DFT results

According to Boltzmann equation in r²SCAN, monoclinic Sc$_2$OSe$_2$ in C2/m has a share of the lattice thermal conductivity that is tunnelling between modes in r2SCAN at 300 K of 3.17 %, a ratio of the best direction's lattice thermal conductivity to the worst's at 300 K by the Boltzmann equation in r2SCAN of 2.53, a lattice thermal conductivity in its worst direction at 300 K by the Boltzmann equation in r2SCAN of 4.25 W/(m K), a mean width of the phonons, as a share of their frequency, in r2SCAN at 300 K of 1.5 % and a mean lattice thermal conductivity at 300 K by the Boltzmann equation in r2SCAN of 7.13 W/(m K). According to Boltzmann equation in r²SCAN, monoclinic barium titanium oxide (BaTi$_2$O$_5$) in C2 has a share of the lattice thermal conductivity that is tunnelling between modes in r2SCAN at 300 K of 25.79 %, a ratio of the best direction's lattice thermal conductivity to the worst's at 300 K by the Boltzmann equation in r2SCAN of 1.33, a lattice thermal conductivity in its worst direction at 300 K by the Boltzmann equation in r2SCAN of 2.32 W/(m K), a mean width of the phonons, as a share of their frequency, in r2SCAN at 300 K of 3.7 % and a mean lattice thermal conductivity at 300 K by the Boltzmann equation in r2SCAN of 2.73 W/(m K). Measurements on BaTi2O5 (C2) find a thermal conductivity of 0.0302 W/(cm K) (328.3 K). According to Boltzmann equation in r²SCAN, Ag2MgSiTe4 in I-42m has a share of the lattice thermal conductivity that is tunnelling between modes in r2SCAN at 300 K of 7.48 %, a ratio of the best direction's lattice thermal conductivity to the worst's at 300 K by the Boltzmann equation in r2SCAN of 1.39, a lattice thermal conductivity in its worst direction at 300 K by the Boltzmann equation in r2SCAN of 0.95 W/(m K), a mean width of the phonons, as a share of their frequency, in r2SCAN at 300 K of 3.9 % and a mean lattice thermal conductivity at 300 K by the Boltzmann equation in r2SCAN of 1.20 W/(m K). At the Boltzmann equation in r²SCAN level, monoclinic Mg$_2$Ge$_2$Sb$_3$P in C2 shows a share of the lattice thermal conductivity that is tunnelling between modes in r2SCAN at 300 K of 0.65 %, a ratio of the best direction's lattice thermal conductivity to the worst's at 300 K by the Boltzmann equation in r2SCAN of 1.13, a lattice thermal conductivity in its worst direction at 300 K by the Boltzmann equation in r2SCAN of 7.40 W/(m K), a mean width of the phonons, as a share of their frequency, in r2SCAN at 300 K of 1.0 % and a mean lattice thermal conductivity at 300 K by the Boltzmann equation in r2SCAN of 8.02 W/(m K). According to Boltzmann equation in r²SCAN, CuScS2 in P3m1 has a share of the lattice thermal conductivity that is tunnelling between modes in r2SCAN at 300 K of 3.57 %, a ratio of the best direction's lattice thermal conductivity to the worst's at 300 K by the Boltzmann equation in r2SCAN of 1.34, a lattice thermal conductivity in its worst direction at 300 K by the Boltzmann equation in r2SCAN of 3.60 W/(m K), a mean width of the phonons, as a share of their frequency, in r2SCAN at 300 K of 3.3 % and a mean lattice thermal conductivity at 300 K by the Boltzmann equation in r2SCAN of 4.42 W/(m K). According to Boltzmann equation in r²SCAN, MgHg4Te5 in I-4m2 has a share of the lattice thermal conductivity that is tunnelling between modes in r2SCAN at 300 K of 11.48 % and a mean width of the phonons, as a share of their frequency, in r2SCAN at 300 K of 7.1 %. At the Boltzmann equation in r²SCAN level, tetragonal chalcocite (Cu$_2$S) shows a share of the lattice thermal conductivity that is tunnelling between modes in r2SCAN at 300 K of 20.67 %, a ratio of the best direction's lattice thermal conductivity to the worst's at 300 K by the Boltzmann equation in r2SCAN of 1.34, a lattice thermal conductivity in its worst direction at 300 K by the Boltzmann equation in r2SCAN of 0.89 W/(m K), a mean width of the phonons, as a share of their frequency, in r2SCAN at 300 K of 6.3 % and a mean lattice thermal conductivity at 300 K by the Boltzmann equation in r2SCAN of 1.09 W/(m K). Measurements on Cu2S (phase not stated) find a thermal conductivity of 0.00418 W/(cm K) (293.2 K). At the Boltzmann equation in r²SCAN level, CaNb4O10 in P1 shows a share of the lattice thermal conductivity that is tunnelling between modes in r2SCAN at 300 K of 15.91 %, a ratio of the best direction's lattice thermal conductivity to the worst's at 300 K by the Boltzmann equation in r2SCAN of 1.35, a lattice thermal conductivity in its worst direction at 300 K by the Boltzmann equation in r2SCAN of 2.79 W/(m K), a mean width of the phonons, as a share of their frequency, in r2SCAN at 300 K of 2.5 % and a mean lattice thermal conductivity at 300 K by the Boltzmann equation in r2SCAN of 3.32 W/(m K). According to Boltzmann equation in r²SCAN, orthorhombic cesium dysprosium beryllium telluride (CsDyBeTe$_3$) in Cmcm has a share of the lattice thermal conductivity that is tunnelling between modes in r2SCAN at 300 K of 9.15 %, a ratio of the best direction's lattice thermal conductivity to the worst's at 300 K by the Boltzmann equation in r2SCAN of 3.80, a lattice thermal conductivity in its worst direction at 300 K by the Boltzmann equation in r2SCAN of 0.35 W/(m K), a mean width of the phonons, as a share of their frequency, in r2SCAN at 300 K of 4.3 % and a mean lattice thermal conductivity at 300 K by the Boltzmann equation in r2SCAN of 0.81 W/(m K). According to Boltzmann equation in r²SCAN, monoclinic Cu$_2$In$_2$SeS$_3$ in C2 has a share of the lattice thermal conductivity that is tunnelling between modes in r2SCAN at 300 K of 1.56 %, a ratio of the best direction's lattice thermal conductivity to the worst's at 300 K by the Boltzmann equation in r2SCAN of 1.20, a lattice thermal conductivity in its worst direction at 300 K by the Boltzmann equation in r2SCAN of 6.27 W/(m K), a mean width of the phonons, as a share of their frequency, in r2SCAN at 300 K of 2.8 % and a mean lattice thermal conductivity at 300 K by the Boltzmann equation in r2SCAN of 6.85 W/(m K). At the Boltzmann equation in r²SCAN level, rhombohedral Mg$_3$TeO$_6$ in R$\bar{3}$ shows a share of the lattice thermal conductivity that is tunnelling between modes in r2SCAN at 300 K of 7.26 %, a ratio of the best direction's lattice thermal conductivity to the worst's at 300 K by the Boltzmann equation in r2SCAN of 1.00, a lattice thermal conductivity in its worst direction at 300 K by the Boltzmann equation in r2SCAN of 8.33 W/(m K), a mean width of the phonons, as a share of their frequency, in r2SCAN at 300 K of 1.6 % and a mean lattice thermal conductivity at 300 K by the Boltzmann equation in r2SCAN of 8.34 W/(m K). According to Boltzmann equation in r²SCAN, monoclinic Cu$_2$HgSiSe$_3$S in Cm has a share of the lattice thermal conductivity that is tunnelling between modes in r2SCAN at 300 K of 8.10 %, a ratio of the best direction's lattice thermal conductivity to the worst's at 300 K by the Boltzmann equation in r2SCAN of 1.35, a lattice thermal conductivity in its worst direction at 300 K by the Boltzmann equation in r2SCAN of 1.01 W/(m K), a mean width of the phonons, as a share of their frequency, in r2SCAN at 300 K of 4.2 % and a mean lattice thermal conductivity at 300 K by the Boltzmann equation in r2SCAN of 1.24 W/(m K).